Calculated properties

[r2SCAN+rVV10//rev-vdW-DF2] dissociation of adsorbed Ir(CH3C(O)CHC(CH2)O) into adsorbed Ir and adsorbed CH3C(O)CHC(CH2)O on Al/Ir-terminated IrAl(110) (remark: the same calculation in rev-vdW-DF2 missed its lab check; an earlier saddle may be higher; the saddle is mainly another motion than the bond's breaking): forward barrier E_a,fwd, referenced to the adsorbed reactant = 1.36 eV
[PBEsol on rescaled r2SCAN geometries] RuAl in Pm-3m, free-standing 1.47 nm diameter [100] nanowire, 38 atoms per repeat, as Al19Ru19, 300 K, current along the wire (remark: not checked against measurements; functionals differ widely on its moments; the k-mesh may miscount a channel): ballistic conductance G with a rigid -0.2 eV shift of the Fermi level = 24.6 G₀, ballistic conductance G with a rigid -0.1 eV shift of the Fermi level = 24.9 G₀, ballistic conductance G with a rigid +0.1 eV shift of the Fermi level = 20.9 G₀, ballistic conductance G with a rigid +0.2 eV shift of the Fermi level = 21.8 G₀
[scalar-relativistic ωB97M-V] isolated system of one neutral zinc atom and one neutral strontium atom, b = 0 trajectory on the lowest electronic state found, as a function of relative translational energy (remark: not checked against measurements): distance of closest approach at 1000 eV = 0.606 Å, distance of closest approach at 3000 eV = 0.4215 Å
[PBEsol on r2SCAN+rVV10 geometries] rutile-type TiO2 with 1 Y and 1 V substituted on the Ti sublattice per 8-formula-unit cell, lowest-energy arrangement identified, zero stress, space group Cm (No. 8), axes of the ideal rutile cell with a ≤ b (remark: this method missed its lab check; functionals give different forms of the rutile cell): ε_∞,aa = 6.25, optical dielectric constant along the b axis = 6.25, cc component of the high-frequency dielectric tensor ε_∞ = 6.99
[r2SCAN+rVV10] one Xe atom on free-standing graphene with a ten-atom hole (two fused rings) whose 8 rim atoms each carry one H: ΔZPE at the permeation transition state relative to the gas phase = 0.011 eV
[r2SCAN-D4//rev-vdW-DF2] solid Pr(C5HMe4)3 (C5HMe4 has SMILES Cc1c(C)c(C)[cH-]c1C), R-3 phase, molecular solid, 2 formula units in each primitive cell (remark: the same calculation in rev-vdW-DF2 missed its lab check on differences between like compounds; melting and decomposition are ignored; this method overstates metal-organics' vapor pressures, on average over tenfold): log10 of the vapor pressure in Pa at 25 °C = -5.4, log10 of the vapor pressure in Pa at 200 °C = 3.0, log10 of the vapor pressure in Pa at 250 °C = 4.3, log10 of the vapor pressure in Pa at 300 °C = 5.4, temperature at which the vapour pressure of the solid reaches 1 Torr = 446 K
[r2SCAN+rVV10] clean (110) surface of molybdenum, surface Mo atom (bonded to 10 Mo, and to Cl of the adsorbate; 0.1 Å above the adsorbate-free surface's top heavy atom; one of 4 alike) beside intact adsorbed Si2Cl6, adsorbed at a surface density of 0.89 × 10¹⁴ per cm² (remark: at best metastable, as a reacted form is lower): d_min(Mo–Mo) = 2.67 Å, upper end of the Mo–Mo bond-length range = 3.18 Å, Mo(surface)-Cl(adsorbate) bond distance = 2.73 Å
[DFT (r2SCAN)] amorphous 4:1:1 indium-gallium-zinc oxide, In atom (bonded to 6 O; 3.02 Å from the defect) at interstitial H (charge -1; as H on metal; nearest metals Zn at 1.7 Å, In at 2.3 Å, In at 2.4 Å, In at 2.5 Å and In at 3.0 Å) (remark: such values missed their lab check, which had only other elements; a learned potential made the glass; usually not the lowest form at this charge; includes a lasting rearrangement of the glass; the sign means little, as η is near 1): ¹¹⁵In quadrupolar coupling constant C_Q = -115 MHz, electric field gradient asymmetry parameter = 0.92
[ωB97M-V/SMD//B3LYP-D4] the aqueous cleavage of the Ti-O bond of Ti(OH)3-OTi(OH)3 (a cluster model of TiO2) by HO2⁻ (keeping its O-O bond), 3 further explicit waters, etchant at 1 mol/L, an alternative to the lowest path found, a path on which the metal first binds the new group (remark: this method missed its lab check; the metal has fewer neighbors than in many solids, so may react far more easily than its film; the metal may hold too few waters; ωB97M-V's barriers on metals are below measured ones; forms with a further bridge, which can be much lower, were left out): ΔG‡ at 25 °C (maximum rise in G from the reactants or any prior minimum) = 51.5 kJ/mol
[transition-state theory on optB88-vdW//r2SCAN+rVV10] β-Si3N4(0001) surface terminated with 6.0 OH nm⁻² and 6.0 NH nm⁻², tetrakis(dimethylamido)hafnium adsorbed on a full inhibitor layer of (dimethylamino)trimethylsilane (bound by SiMe3(NMe2) + H* → SiC3H9* + C2H7N; 2.0 per nm²), less one molecule per cell,, 1.50 nm² periodic slab model (remark: not checked against measurements; the slab has a lower form; with estimated vibrations): k_B T² d ln k_des/dT for molecular desorption at 250 °C = 1.52 eV, decadic logarithm of the molecular desorption rate constant in s⁻¹ at 150 °C = 1.7, decadic logarithm of the molecular desorption rate constant in s⁻¹ at 250 °C = 5.1, decadic logarithm of the molecular desorption rate constant in s⁻¹ at 350 °C = 7.5
[DFT (r2SCAN)] Ti segregated at the Σ5 (210)[001] symmetric tilt grain boundary in fcc Cu, areal solute density 1/0.86 nm⁻² (remark: this method missed its lab check): energy change on moving the solute from a substitutional site in bulk Cu to the most stable segregation site = -0.39 eV
[PBE0-D3(BJ)//ωB97X-D3(BJ)] the gas-phase dissociative electron attachment e⁻ + SiCl2(SMe) → SiCl2⁻ + SMe (remark: not checked against measurements): E_th (thermochemical, 0 K) = 0.78 eV
[r2SCAN+rVV10] amorphous HfF4, reaction Hf(hfac)3* + F* → Hf vacancy + HfF(hfac)3(g) at a top Hf atom (originally bonded to 6 F), in-plane supercell area: 1.39 nm2 (remark: not checked against measurements; a state may be metastable; crowded by its periodic images; includes a rearrangement of the surface; one site of one small amorphous model): desorption energy (E_des) of the etch product = 2.62 eV
[ωB97M-V/SMD//B3LYP-D4] third transition state in the aqueous cleavage of the B-N bond of B(OH)2-NHSiH3 (a cluster model of SiBN) by water (helped by H3PO4), 3 further explicit waters, etchant at 1 mol/L, associative path; at this point: B-N breaks: Wiberg bond order between the central B and the leaving N = 0.23, partial charge on the central B from IAO population analysis = 0.92 e, IAO charge on the leaving N = -0.96 e
[transition-state theory on optB88-vdW//r2SCAN+rVV10] surface-chlorinated (-111)-oriented monoclinic HfO2 carrying 2.3 terminally bound and 6.9 bridge-bonded Cl per nm², reaction Cl* + BuSH → SBu* + HCl (BuSH = butanethiol), cell footprint 1.31 nm², gas pressure set to 10 Pa (remark: r2SCAN+rVV10 missed its lab check on sticking probabilities; includes the strain of a crowded layer): base-10 logarithm of the per-site net rate in s⁻¹ at 150 °C, assuming no competing reactions = -15.2, base-10 logarithm of the per-site net rate in s⁻¹ at 250 °C, assuming no competing reactions = -12.6, base-10 logarithm of the per-site net rate in s⁻¹ at 350 °C, assuming no competing reactions = -10.9, base-10 logarithm of the per-site net rate in s⁻¹ at 450 °C, assuming no competing reactions = -9.6
[rev-vdW-DF2] the reaction Si3H8* → SiH3SiHSiH3* + H* on Ni/Si-terminated NiSi(111) precovered with 2.6 Si per nm², 1.16 nm² cell: Si–H distance in the transition state, breaking bond = 1.67 Å, TS imaginary mode frequency with a frozen slab (absolute value) = 77 1/cm, q_Bader(ads) at the TS = -0.05 e, zero-point vibrational energy correction to the forward reaction barrier = -0.03 eV
[ωB97M(2)//PBE0-D3(BJ)] gas-phase reaction SiH3(iBu) → SiH4 + Me2C=CH2 (remark: not checked against measurements): reaction enthalpy ΔH_r at T = 298 K = 102.8 kJ/mol
[RPBE//rev-vdW-DF2] ring-opening step cyclo[CCCHCHCH]* → CHCHCHCC* on the Si-terminated CoSi2(111) surface (remark: not checked against measurements): ΔE_rxn (species adsorbed separately) = 0.66 eV
[HISS] near-interface trivalent germanium (two Ge back bonds, one O back bond), GeO2 on Ge(001), 0.9 Å into the Ge from interface 1, total charge 0, reaction: Ge-H + H′2 → Ge-H′ + HH′ (remark: one path at one site in one model; an end point may not be fully relaxed; more than one step, with one saddle converged; not checked against measurements): transition-state energy relative to the isolated neutral passivated site and gas-phase H2 = 3.21 eV
[HISS + transition-state theory with r2SCAN prefactors] H_i in low-density a-InGaZnO4 (ρ = 5.53 g/cm³), independent structural model 4 with 168 atoms (remark: a learned potential made the glass; the activation energy is too high, to judge by measurements; corrected for the glass's own relaxation): log10 of the defect diffusion coefficient in cm²/s for charge state +1 at 100 °C = -19.2, log10 of the defect diffusion coefficient in cm²/s for charge state +1 at 200 °C = -15.5, log10 of the defect diffusion coefficient in cm²/s for charge state +1 at 300 °C = -13.1, log10 of the defect diffusion coefficient in cm²/s for charge state +1 at 400 °C = -11.4
[r2SCAN+rVV10] isolated slab with 6 metal-atom layers built from bulk ferroelectric Pca21 ZrO2 in the (001) orientation, bulk P ∥ c, 1×2 cell, 1 × [F⁻(ads) on the +P face, substitutional F_O on the −P face] per 53 Å² cell (remark: not checked against measurements): mean cation–O bond length for 4-coordinate O on the negatively polarized surface = 2.26 Å, average Bader charge of O bonded to 4 cations at the negative polar face = -1.37 e
[B2GP-PLYP-D3(BJ)//ωB97X-D3(BJ)] gaseous GeCl3I, name: trichloroiodogermane: first vertical ionization energy = 10.26 eV
[r2SCAN+rVV10//rev-vdW-DF2] RuSi in Pm-3m, (111) surface, outer planes as cut: Si/Ru/Si/Ru at depths of 0.0/0.8/1.7/2.5 Å (remark: not checked against measurements): workfunction = 5.1 eV
[LAK ΔSCF on r2SCAN geometries] a-Al2O3 between two Mo(110) contacts (6.2 extra O/nm²), Mo atom (bonded to 9 Mo at 2.59 to 3.14 Å; in the electrode's outer plane) in a stack (remark: atoms' shifts narrowly missed their lab check; one small model of the interface; the stack has a lower, rebuilt form): E_B(Mo 3d5/2) relative to E_F, calibrated to one measured peak = 227.87 eV, Mo 3d binding energy shift relative to the average peak position in the electrode interior = -0.25 eV
[DFT (r2SCAN)] indium gallium oxide (amorphous, 1 In per 1 Ga), Ga atom (bonded to 5 O; 3.83 Å from the defect) at an O vacancy (charge +2; the missing O was bonded to 3 In and 1 Ga; nearest metals In at 2.2 Å, Ga at 2.3 Å, In at 2.5 Å, In at 2.6 Å and Ga at 3.8 Å) (remark: not checked against measurements; a learned potential made the glass; without the cell's charged background, about 0.2 eV higher per unit of positive charge; with the core hole its sign may differ): initial-state Ga 1s core-level shift (CLS) from the mean Ga binding energy in the defect-free film = 0.19 eV, Ga 1s binding energy shift in the initial-state approximation, relative to the same atom without the defect = 0.18 eV
[r2SCAN+rVV10//rev-vdW-DF2] CH2CCHC(CH2)O* on Si-terminated PtSi(011) (setting with b < a < c) (remark: the same calculation in rev-vdW-DF2 missed its lab check): reaction energy to form it from the gases CH4, H2O and H2 = 5.09 eV
[PBE0-D3(BJ) on r2SCAN+rVV10 geometries] a-Si:H with 10 at.% H (H12Si108 model), reaction Si-H + HF → Si-F + H2 of one molecule with one Si-H bond, at one 1.5 Å bond picked for a low product, with the attacked Si bonded to 1 H and 3 Si, and the leaving H to 1 Si (remark: a learned potential made the glass): theoretical Γ-point band gap of the cell before the molecule is introduced = 2.33 eV, theoretical zone-center band gap of the supercell with the intact molecule next to the reaction site = 2.33 eV, theoretical HOMO–LUMO gap of the transition-state cell at Γ = 2.30 eV, theoretical Γ-point electronic gap of the cell in the reaction's final state = 2.35 eV
[transition-state theory on r2SCAN+rVV10 (no better than guessing on published processes)] clean Ir(111) compared with amorphous SiO2 with an OH density of 4.1 nm⁻², initial uptake of RuO4 with no inhibitor, under 10 Pa of precursor (remark: this method missed its lab check on sticking probabilities; first steps on ideal surfaces, not a film's selectivity; one patch of a glass that a learned potential made; the limits are for a further step that takes 1 s or no time; the slab has a lower form; this approach missed its lab check on selectivity; uptake on Ir(111) may be too high): minimum log10 ratio of the uptake rate on Ir(111) to that on SiO2 at 150 °C = 11.3, minimum log10 ratio of the uptake rate on Ir(111) to that on SiO2 at 250 °C = 10.0, minimum log10 ratio of the uptake rate on Ir(111) to that on SiO2 at 350 °C = 9.1, upper limit of log10(R_Ir(111)/R_SiO2) for uptake at 150 °C = 23.4, upper limit of log10(R_Ir(111)/R_SiO2) for uptake at 250 °C = 22.0, upper limit of log10(R_Ir(111)/R_SiO2) for uptake at 350 °C = 21.1
[transition-state theory on r2SCAN+rVV10] TiN(111), with a full layer of NH in the places of the next N, tetrakis(dimethylamido)hafnium adsorbed, 0.93 nm² cell (remark: not checked against measurements): k_B T² d ln k_des/dT for molecular desorption at 250 °C = 0.84 eV, log10 of the pre-exponential for desorption of the adsorbed molecule without reaction, in s⁻¹, at 250 °C = 19.7, decadic logarithm of the molecular desorption rate constant in s⁻¹ at 150 °C = 9.7, decadic logarithm of the molecular desorption rate constant in s⁻¹ at 250 °C = 11.6, decadic logarithm of the molecular desorption rate constant in s⁻¹ at 350 °C = 12.9
[transition-state theory on RPBE//r2SCAN+rVV10] α-cristobalite SiO2(101) terminated by 4.9 non-geminal single silanol groups per nm², reaction O-W(NtBu)2(NMe2)* + H2O → O-W(NtBu)2(OH)* + HNMe2 (co-reactant's ligand exchange; following O-H* + W(NtBu)2(NMe2)2 → O-W(NtBu)2(NMe2)* + HNMe2; the grafted W is bonded to one O of the surface), 1.63 nm² simulation cell (remark: r2SCAN+rVV10 missed its lab check on barriers; the products lie above the transition state): lg(k/s⁻¹), adsorbed state → TS, at 300 °C = 4.8, lg(k/s⁻¹), adsorbed state → TS, at 400 °C = 5.8
[r2SCAN + defect scattering theory] LiAl (lithium aluminide) in Fd-3m, #227, O at an interstitial site (O_{i}) (remark: not checked against measurements): specific residual resistivity (dilute limit) = 131 μΩ cm per at.%
[harmonic transition-state theory on r2SCAN+rVV10//rev-vdW-DF2] the reaction Ti(CH3CH(CH3)O)4* → Ti(CH3CH(CH3)O)3(CH3C(CH3)O)* + H* on Si-terminated C49-TiSi2(021) (axes a < c < b) (remark: the same calculation in rev-vdW-DF2 missed its lab check on barriers): log₁₀ of the forward rate constant k_f (s⁻¹) at 200 °C = 1.3, log₁₀ of the forward rate constant k_f (s⁻¹) at 300 °C = 3.3, log₁₀ of the forward rate constant k_f (s⁻¹) at 400 °C = 4.8, log10 of the reverse rate constant in s⁻¹ at 300 °C, per site at unit coverages = -1.1, log10 of the reactive sticking coefficient at 300 °C = -0.3